the gas-phase dissociation GaMe(NHMe) → Ga(NHMe) + CH3
functional: ωB97M-V//ωB97X-D3(BJ)
remark: not checked against measurements
bond dissociation energy (BDE) at 0 K: 1.10 eV

gas-phase dissociation InCp → In + Cp
functional: r2SCAN-D4//ωB97X-D3(BJ)
remark: not checked against measurements
bond dissociation energy (BDE) at 0 K: 3.12 eV

gas-phase dissociation PhOMe → Ph + OCH3, parent molecule: anisole
functional: PBE0-D3(BJ)//ωB97X-D3(BJ)
remark: not checked against measurements
bond dissociation energy (BDE) at 0 K: 4.15 eV

gas-phase dissociation SnEtCl → SnEt + Cl
functional: ωB97M-V//ωB97X-D3(BJ)
remark: not checked against measurements
bond dissociation energy (BDE) at 0 K: 4.00 eV